Calculated properties

According to strained cells' levels (r2SCAN, without spin-orbit coupling), ordered CdGe0.5Si0.5P2 (I-4) has a hole deformation potential of 1.0 eV.